Computed values

When the Nb_Ir defect in CrIr₃ in Pm-3m (dopant: Nb, 16.7%) is calculated with r2SCAN, the N(E) within ~0.4 eV of EF is 0.785 states/eV per atom, the degree of spin polarisation around EF is 3.93 %, the net spin magnetic moment per cell is 3.982 μB and the maximum spin magnetic moment on a single atom is 2.596 μB.